Calculated properties

V(O)-F(O) in baddeleyite-type HfO2 (O sites with 3 Hf ligands, mean bond length 2.08 Å, and 3 Hf ligands, mean bond length 2.08 Å, net spin moment 1 μB when the charge is +2 and 0 μB when it is +1, metastable geometry at charge +1) was studied in DD-r2SCAN (remark: the pair isn't bound at some charges), where its mass-weighted displacement ΔQ between the charge states (+2/+1) equals 3.39 amu^½ Å and its largest displacement of an atom between the charge states (+2/+1) equals 0.16 Å.
Within r²SCAN, C(i) in 4H-SiC (spin magnetic moments of 2 and 1 μB in charge states 0 and -1, respectively, metastable in charge state 0) is found to have a mass-weighted displacement ΔQ between the charge states (0/-1) of 2.24 amu^½ Å and a largest displacement of an atom between the charge states (0/-1) of 0.36 Å.
Within HISS, Pt(Si) in quartz (SiO2) (P3_221, trigonal) (spin state with total moment 1 μB for defect charge +1 and 2 μB for defect charge 0) (remark: the spin is unsure) is found to have a mass-weighted displacement ΔQ between the charge states (+1/0) of 3.92 amu^½ Å and a largest displacement of an atom between the charge states (+1/0) of 0.33 Å.
Interstitial Si in beta-Si3N4 (P63/m) (net spin 1 μB at charge +3 and 0 μB at charge +2, in a metastable form at charge +2) was studied in HISS, where its mass-weighted displacement ΔQ between the charge states (+3/+2) equals 1.90 amu^½ Å and its largest displacement of an atom between the charge states (+3/+2) equals 0.28 Å.
Ir(i) in wurtzite GaN (P6_3mc, hexagonal) (spin magnetic moments of 0 and 1 μB in charge states +3 and +2, respectively, metastable in charge state +2) was studied in HISS (remark: one charge is never the lowest (negative U)), where its mass-weighted displacement ΔQ between the charge states (+3/+2) equals 2.95 amu^½ Å and its largest displacement of an atom between the charge states (+3/+2) equals 0.24 Å.
Within HSE, Rh(Si) in c-Si (spin state with total moment 0 μB for defect charge +1 and 1 μB for defect charge 0) is found to have a mass-weighted displacement ΔQ between the charge states (+1/0) of 2.41 amu^½ Å and a largest displacement of an atom between the charge states (+1/0) of 0.15 Å.
Within HSE, an O vacancy close to the interface between Al2O3 and the cation-terminated (001) surface of In0.5Ga0.5As (4.5 Å into the amorphous Al2O3 from interface 2, the lower cation-terminated (001) face of In0.5Ga0.5As against Al2O3, at a site bonded to 3 Al) (remark: one site in one model; one charge is only metastable; a lower structure may be missing; this method missed its lab check; includes rebonding) is found to have a mass-weighted displacement ΔQ between the charge states (+2/0) of 9.3 amu^½ Å.
Within r²SCAN, Nb(Si) in zinc-blende Si0.5Ge0.5 (ordered alloy, total magnetic moment 1 μB for q = 0 and 2 μB for q = -1) is found to have a mass-weighted displacement ΔQ between the charge states (0/-1) of 0.79 amu^½ Å and a largest displacement of an atom between the charge states (0/-1) of 0.02 Å.
Within r²SCAN, P on O's site in α-Al2O3 (R-3c) (net spin 0 μB at charge +7 and 1 μB at charge +6) (remark: it has rearranged away from the named sites; one charge is never the lowest (negative U); the same atoms are lower as another defect; an unsure charge correction) is found to have a mass-weighted displacement ΔQ between the charge states (+7/+6) of 2.31 amu^½ Å and a largest displacement of an atom between the charge states (+7/+6) of 0.26 Å.
W on Hf's site in HfZrO4 (Pc) (net spin 1 μB at charge -3 and 0 μB at charge -4) was studied in HISS, where its mass-weighted displacement ΔQ between the charge states (-3/-4) equals 7.27 amu^½ Å and its largest displacement of an atom between the charge states (-3/-4) equals 0.45 Å.
Within HISS, V(Hf) in HfSiO4 (I4_1/amd, tetragonal) (spin state with total moment 1 μB for defect charge +1 and 0 μB for defect charge 0) is found to have a mass-weighted displacement ΔQ between the charge states (+1/0) of 2.67 amu^½ Å and a largest displacement of an atom between the charge states (+1/0) of 0.17 Å.
interstitial H near the interface of SiO2 on Si0.75Ge0.25(110) strained to Si (in Si0.75Ge0.25, 0.1 Å from interface 2, bonds to 2 Si in charge state +1, to 1 Si in charge state -1) was studied in HSE (remark: one site in one model; a metastable level; its depth differs with its charge; this method missed its lab check; includes rebonding), where its mass-weighted displacement ΔQ between the charge states (+1/0) equals 5.6 amu^½ Å.
a V_O centre in the near-interface region of the SiO2/4H-SiC(11-20) system (3.0 Å deep in the a-SiO2 layer measured from interface 2, bonded to 2 Si) was studied in HSE (remark: one site in one model; this method missed its lab check; includes rebonding), where its mass-weighted displacement ΔQ between the charge states (+2/0) equals 12.1 amu^½ Å.
Within HSE, Si(N) in w-AlN (spin state with total moment 1 μB for defect charge 0 and 0 μB for defect charge -1) is found to have a mass-weighted displacement ΔQ between the charge states (0/-1) of 1.36 amu^½ Å and a largest displacement of an atom between the charge states (0/-1) of 0.12 Å.
H(i) in monoclinic ZrO2 (spin magnetic moments of 1 and 0 μB in charge states 0 and -1, respectively, metastable in charge state -1) was studied in HSE (remark: one charge is never the lowest (negative U)), where its mass-weighted displacement ΔQ between the charge states (0/-1) equals 1.49 amu^½ Å and its largest displacement of an atom between the charge states (0/-1) equals 0.13 Å.
Ag on Ge's site in diamond-cubic Ge (Fd-3m) (net spin 1 μB at charge 0 and 2 μB at charge -1) was studied in DD-r2SCAN (remark: the spin is unsure), where its mass-weighted displacement ΔQ between the charge states (0/-1) equals 2.51 amu^½ Å and its largest displacement of an atom between the charge states (0/-1) equals 0.09 Å.
N(O) in wurtzite ZnO (spin state with total moment 1 μB for defect charge 0 and 0 μB for defect charge -1) was studied in HSE (remark: this level is far from its measurements), where its mass-weighted displacement ΔQ between the charge states (0/-1) equals 2.41 amu^½ Å and its largest displacement of an atom between the charge states (0/-1) equals 0.13 Å.
A vacancy of O in hexagonal La2O3 (P-3m1) (on the O site with 4 La neighbours at a mean 2.39 Å, net spin 1 μB at charge -1 and 2 μB at charge -2, in a metastable form at charge -1) was studied in HSE (remark: one charge is never the lowest (negative U); the spin is unsure), where its mass-weighted displacement ΔQ between the charge states (-1/-2) equals 2.81 amu^½ Å and its largest displacement of an atom between the charge states (-1/-2) equals 0.19 Å.
an O vacancy near the interface of a-SiO2 on ML MoS2 (1.8 Å deep in the a-SiO2 layer measured from interface 1, bonded to 2 Si) was studied in HSE06+D3(BJ) (remark: one site in one model; one charge is only metastable; not converged with the cell's size; this method missed its lab check; includes rebonding), where its mass-weighted displacement ΔQ between the charge states (+1/0) equals 52.7 amu^½ Å.
A vacancy of O next to interstitial H in beta-Ga2O3 (C2/m) (on the O site with 3 Ga neighbours at a mean 1.91 Å, net spin 0 μB at charge +3 and 1 μB at charge +2, in a metastable form at charge +3) was studied in HISS (remark: it has rearranged away from the named sites; one charge is never the lowest (negative U); the pair isn't bound at some charges), where its mass-weighted displacement ΔQ between the charge states (+3/+2) equals 6.79 amu^½ Å and its largest displacement of an atom between the charge states (+3/+2) equals 0.71 Å.
Ga(i) in ZnGaInO4 (P2/m, monoclinic) (ordered cation arrangement, net magnetization 1 μB (q = +2), 0 μB (q = +1), local-minimum rather than ground-state structure for q = +1) was studied in HSE (remark: one charge is never the lowest (negative U); the same atoms are lower as another defect), where its mass-weighted displacement ΔQ between the charge states (+2/+1) equals 1.72 amu^½ Å and its largest displacement of an atom between the charge states (+2/+1) equals 0.13 Å.